First-principles data

tetragonal HfH₂(101)/cubic InSb(100) junction; r²SCAN+rVV10 (remark: this method failed a lab check: work of separation); separation work: 1.24 J/m²